1. ordered Hf<sub>0.5</sub>Zr<sub>0.5</sub>TaSe<sub>4</sub> (C2/m): HSE06+D3(BJ) computed band gap 0.00 eV
2. Sc<sub>2</sub>C (Fd-3m): r2SCAN+SOC computed band gap 0.00 eV
3. HfTiN2S (I4mm), +1% biaxial strain in the (001) plane, other dimensions held: LC-ωPBE+SOC computed band gap 6.47 eV
4. BaSr<sub>2</sub>ZrAl<sub>2</sub>O<sub>9</sub> (P-3m1): hybrid DFT (HSE06) computed band gap 0.00 eV
5. Ca<sub>2</sub>CdSnN (P4/mmm): hybrid DFT (HSE06) computed band gap 0.00 eV
6. ordered Mg<sub>0.5</sub>Zn<sub>0.5</sub>S<sub>0.25</sub>Se<sub>0.75</sub> (P3m1): hybrid DFT (HSE06) computed band gap 2.73 eV
7. ordered Sn<sub>0.6</sub>Si<sub>0.4</sub> (I4<sub>1</sub>/amd): MS2 (remark: doubtful: so small a gap may close between the k-points) computed band gap 0.07 eV
8. MgTiIrIn (F-43m): hybrid DFT (HSE06) computed band gap 1.23 eV